Compound & Symmetry & Functional & Result \\
\hline
Sr$_2$CrHfO$_6$ & I4/m, No. 87 & r2SCAN+U & nearest-neighbour bond length d(Cr–O) 1.89 Å; nearest-neighbour bond length d(Hf–O) 2.06 Å; nearest-neighbour bond length d(Sr–O) 2.63 Å \\
Li$_3$Sc$_3$HfSe$_8$ & R-3m, No. 166 & DFT (r2SCAN) & nearest-neighbour bond length d(Hf–Se) 2.68 Å; nearest-neighbour bond length d(Sc–Se) 2.71 Å; nearest-neighbour bond length d(Li–Se) 2.78 Å \\
Ni3Co3Se8 & R-3m & DFT (r2SCAN) & nearest-neighbour bond length d(Ni–Se) 2.28 Å; nearest-neighbour bond length d(Co–Se) 2.37 Å \\
Ba3Ni2Zn & Pnma & DFT (r2SCAN) & nearest-neighbour bond length d(Ni–Zn) 2.44 Å; nearest-neighbour bond length d(Ba–Ni) 3.05 Å; nearest-neighbour bond length d(Ba–Zn) 3.30 Å \\
Ti$_8$CrGe$_2$ & Immm, No. 71 & DFT (r2SCAN) & nearest-neighbour bond length d(Ti–Cr) 2.36 Å; nearest-neighbour bond length d(Ti–Ge) 2.76 Å; first-neighbor distance r(Ti–Ti) 2.76 Å \\
CaTeS2Br & P21/m & r2SCAN+rVV10 & nearest-neighbour bond length d(Te–S) 2.42 Å; nearest-neighbour bond length d(Ca–S) 2.80 Å; nearest-neighbour bond length d(Ca–Br) 2.88 Å \\
AcPtSn$_2$ & Cmcm, No. 63 & DFT (r2SCAN) & nearest-neighbour bond length d(Pt–Sn) 2.64 Å; nearest-neighbour bond length d(Ac–Sn) 3.54 Å \\
SrAg$_2$Al$_{10}$ & Fmmm, No. 69 & DFT (r2SCAN) & first-neighbor distance r(Al–Al) 2.67 Å; first-neighbor distance r(Ag–Ag) 2.70 Å; nearest-neighbour bond length d(Ag–Al) 2.71 Å; nearest-neighbour bond length d(Sr–Al) 3.34 Å \\
Ti$_4$Mo$_2$C$_3$As$_3$ & C2/c, No. 15 & DFT (r2SCAN) & nearest-neighbour bond length d(Mo–C) 2.10 Å; nearest-neighbour bond length d(Ti–C) 2.14 Å; nearest-neighbour bond length d(Ti–As) 2.58 Å \\
LaScSi$_4$ & Pbam, No. 55 & DFT (r2SCAN) & first-neighbor distance r(Si–Si) 2.29 Å; nearest-neighbour bond length d(Sc–Si) 2.82 Å; nearest-neighbour bond length d(La–Si) 3.20 Å \\
LaCo$_5$Ga$_7$ & Imm2, No. 44 & DFT (r2SCAN) & first-neighbor distance r(Co–Co) 2.45 Å; nearest-neighbour bond length d(Co–Ga) 2.49 Å; first-neighbor distance r(Ga–Ga) 2.62 Å; nearest-neighbour bond length d(La–Ga) 2.98 Å \\
In$_5$Ge & Cmmm, No. 65 & DFT (r2SCAN) & nearest-neighbour bond length d(In–Ge) 3.03 Å; first-neighbor distance r(In–In) 3.13 Å \\